DFT results

| Compound | Space group | Theory | Theoretical smallest direct gap [eV] | Theoretical band gap in the presence of spin-orbit coupling [eV] |
|---|---|---|---|---|
| AgH$_{3}$C$_{5}$O$_{3}$S | P$\bar{1}$ | HSE06 | 3.81 | 3.70 |